First-principles data

We ran DFT-r2SCAN on Al2Fe8Si (#12) and found that its incompressibility is 150 GPa.
When BaCoO6Te (#149) is calculated with Boltzmann equation in r²SCAN+U, the coherence fraction κC/κL at 300 K (r2SCAN+U, BTE) is 2.86 % and the average frequency-normalised phonon broadening at 300 K from r2SCAN+U Boltzmann transport calculations is 1.56 %.
We ran DD-RSH-CAM with spin-orbit coupling on Ca2In2O5 (#62) and found that its calculated excess of the smallest direct bandgap over the fundamental bandgap at the DD-RSH-CAM level is 0.00 eV.
We ran DFT-r2SCAN on LaNi2B2 (C2/c) and found that its average volume per atom is 13.1 Å³/atom.
When CsGaS2-mC16 is calculated with DFT-r2SCAN, the high-frequency dielectric constant is 3.53, the lowest zone-center optical phonon frequency is 34 cm⁻¹, the highest zone-centre phonon wavenumber with the longitudinal-optical (LO) correction is 389 cm⁻¹ and the average polar-mode frequency ⟨ω⟩ is 67 cm⁻¹.
We ran r²SCAN+rVV10 on SSe2Zr2 (#12) and found that its average volume per atom is 21.9 Å³/atom.
When alpha-quartz-type GaAsO4 (P3121) (wavelength: 193, thickness: 1000, diameter: 30, bias: 2, gap: G0W0, bands: semilocal) is calculated with G₀W₀@r²SCAN, with r²SCAN's spin-orbit correction, the calculated bandgap of the photodiode absorber is 6.64 eV.
We ran DFT-r2SCAN on Au4Cd (#87) and found that its rigidity modulus is 21 GPa and its Young's modulus (Y) is 61 GPa.
We ran r²SCAN+D4 on IrSbTe (#198) and found that its density is 11.06 g/cc and its energy relative to the most stable decomposition products is -99 meV atom⁻¹. In the lab, IrSbTe (P213) shows a density of 11.2 g/cm³ (pyrite type, 298 K, ordered, X-ray density).
When Hf2PbC (P63/mmc) is calculated with r²SCAN+rVV10, the magnetic moment is 0.00 Bohr magnetons per atom.
When ordered ZnSe0.25S0.75 (#31) is calculated with HSEsol, the calculated lowest direct bandgap is 3.09 eV, the calculated band gap with SOC is 3.03 eV, the density is 4.52 g/cc and the energy relative to the most stable decomposition products is 6 meV atom⁻¹.
We ran DFT-r2SCAN on Ag3Ba4Mn2O4S4 (#72) (remark: the magnetic order is undecided) and found that its magnetic moment is 0.00 Bohr magnetons per atom.
When Al3CuNi4 (#65) is calculated with DFT-r2SCAN, the magnetic moment is 0.00 Bohr magnetons per atom.
When chalcopyrite As2BeSi (temperature: 300, grain: 20, mass of: Be, mass: 112.4) is calculated with Boltzmann equation in r²SCAN+rVV10, with Be's mass set to 112.4, the Tr(κph)/3 at T = 300 K from the phonon Boltzmann equation at the r2SCAN level, with one atomic species assigned a different mass is 26.58 W/m-K, the lattice thermal conductivity along the most conductive direction at 300 K (BTE, r2SCAN, atomic mass of one element changed) is 26.72 W/m-K, the minimum over directions of the lattice thermal conductivity κl at 300 K from r2SCAN Boltzmann transport with mass substitution on one element is 26.51 W/m-K, the κ_lat anisotropy ratio (max/min) at 300 K from the r2SCAN phonon BTE with mass substitution on a single element is 1.01, the direction-averaged κL at 300 K without isotope scattering (r2SCAN phonon BTE, modified atomic mass for one element) is 26.69 W/m-K and the r²SCAN BTE mode-averaged phonon linewidth normalized by frequency at 300 K with mass substitution on one element is 0.38 %.
We ran DFT-r2SCAN on SbSc3Se2 (#164) and found that its width of the photon-energy interval showing hyperbolic behaviour is 0.00 eV, its CIELAB chroma C*ab is 8, its L* colour parameter is 64, its CIELAB a* is 3, its color coordinate b* is 7 and its lowest of the three principal plasma energies is 3.24 eV.
We ran isotropic Eliashberg theory in r²SCAN on Dy2Ge2In (#127) and found that its superconducting critical temperature Tc from the isotropic Eliashberg equations is 1.9 K.
We ran DFT-r2SCAN on B2CaIrRu2 (#65) and found that its incompressibility is 221 GPa.
We ran r²SCAN+rVV10 on the (0001) surface plane of titanium disulfide (TiS2) (#166) and found that its E_vac − E_VBM is 6.08 eV.
We ran MPB, on r²SCAN with the gap of HSE06 on CuTaO3 (C2/m) and found that its min. pitch of two adjacent waveguides operating at 532 nm is 700 nm.
When CaTi2SnO6 (Pmc21) (temperature: 300) is calculated with DFT-r2SCAN, the c-axis phonon thermal conductivity κph at T = 300 K (Boltzmann transport equation, r²SCAN meta-GGA) is 2.38 W/m-K.
We ran DFT-r2SCAN on Ga4O9Sb2 (#55) and found that its density is 5.77 g/cc, its energy relative to the most stable decomposition products is -2 meV atom⁻¹ and its cohesive energy Ec is 4.66 eV per atom.
When HfRh3 (#221) is calculated with the Boltzmann equation for a metal (r²SCAN, scaled by Ziman's formula, with PBEsol's spin-orbit correction), the ρph(77 K) from Ziman's formula (r2SCAN, with any SOC correction) is 1.77 micro-ohm cm.
We ran r²SCAN+rVV10 on La2S3 (Pnma) and found that its largest longitudinal-mode acousto-optic figure of merit is 11.14 10⁻¹⁵ s³/kg, its maximum n⁷p²/(ρv) for Brillouin scattering is 410.8 10⁻⁹ m² s/kg, its pressure coefficient of the mean refractive index is 11.52 10⁻³ per GPa and its max. stress optical coefficient (SOC) is 10 per TPa.
When NbMoGaC (P-3m1) is calculated with DFT-PBEsol, the bulk resistivity at room temperature is 29.5 micro-ohm cm.